- a-InGaZnO (In:Ga:Zn = 5:1:3), In atom (bonded to 5 O at 2.09 to 2.18 Å), defect-free, melt-quenched sample 3: r2SCAN with semicore states (remark: such values missed their lab check, which had only other elements; a learned potential made the glass) ¹¹⁵In nuclear quadrupole coupling constant (C_Q) 284 MHz